Within PBEsol, Co2NiSi6 [P-3m1] is found to have a volume of 12.6 Å³/atom.

Within r2SCAN, a neutral Pb vacancy defect (site 1 of 2) in triclinic Pb2Li6NaKO8 [P1] (36-atom cell) is found to have a mean outward shift of the defect site's first shell of neighbours of 0.189 Å and a largest shift of a host atom of 0.289 Å.

Within PBEsol, neutral antisite Li on the Ag sublattice in rhombohedral intermetallic Li6AgZn [R-3m] (32-atom cell, from the pure elements) is found to have a formation energy of 0.60 eV.

The (10-10) surface plane of hexagonal Pd6GeSi2 [P-62m] (11.3 Å film) was studied in r2SCAN (remark: doubtful), where its work function equals 4.69 eV.

Within PBEsol, tetragonal HfCoNiSi2 (hafnium cobalt nickel silicide) [I-4m2] is found to have a magnetic moment of 0.08 μB/atom.

Within PBEsol, N-site C in rhombohedral TaNb2N3 (tantalum niobium nitride) [R32] (under -1% of biaxial strain in the (0001) plane, 1 in 12) is found to have a lattice constant a of 5.026 Å, a lattice constant c of 8.618 Å, a mean distance from the doped site to its 6 nearest neighbours of 2.205 Å and a change in volume per atom of -0.024 %.

The (001) surface plane of orthorhombic CrB (chromium boride) [Cmcm] (10.1 Å film) was studied in LDA (remark: doubtful), where its work function equals 4.94 eV. In experiments on CrB (Cmcm), the work function is 3 eV (thermionic emission).

orthorhombic intermetallic Mn3Cu3Sn2 [Amm2] was studied in PBE, where its volume equals 14.8 Å³/atom.